DFT results

a Si dangling bond (backed by two O and one Ge) near the interface of SiO2 on Ge(001), 1.1 Å into the amorphous SiO2 from interface 2, total charge 0, reaction: Si• + HCl → Si-Cl + H
functional: HISS
remark: one path at one site in one model; the products have a lower arrangement; not checked against measurements
EFS − E(DB⁰) − E(HCl, gas): 0.64 eV

a Ga dangling bond (backed by two As and one O) near the interface of Al2O3 on cation-terminated In0.5Ga0.5As(001), 0.5 Å into the In0.5Ga0.5As from interface 1, the upper cation-terminated (001) face of In0.5Ga0.5As against Al2O3, total charge 0, reaction: among the atoms of Ga• + HCl, a step that breaks As-In, In-O, O-Al and Cl-H and forms In-O, In-Cl, Ga-H and Al-O
functional: RPBE
remark: one path at one site in one model; an end point may not be fully relaxed; not checked against measurements
EFS − E(DB⁰) − E(HCl, gas): 0.71 eV